Computed values

Task: estimate the DFT-HSE06 result for a Si atom occupying a Hf lattice site next to an In atom occupying a Hf lattice site (Si_Hf–In_Hf) in baddeleyite-type HfO2 (charge 0, spin 1/2, about C1 symmetry, nucleus: Hf with 7 O at 2.05 to 2.23 Å, 3.1 Å from the atom with the most spin) (remark: a lower, rearranged state exists).
Answer: atomic spin population (Voronoi partitioning) -0.004 electrons and integrated d spin density inside the atomic PAW sphere -0.004 electrons